First-principles data

| Formula | Case | Method | Remark | q$_{B}$(reacting Al, TS) from Bader charge analysis [e] | q$_{B}$(reacting N, TS) from Bader charge analysis [e] |
|---|---|---|---|---|---|
| a-Al$_{2}$O$_{3}$ with a surface OH coverage of 7.2 per nm² | reaction C4H4N* + H2 → pyrrole + H* at a full inhibitor layer of pyrrole (bound by pyrrole + OH* → C4H4N* + H2O; 2.7 per nm²), 1.11 nm² supercell | r²SCAN+rVV10 | one patch of a glass that a learned potential made; the slab has a lower form | 2.58 | -1.39 |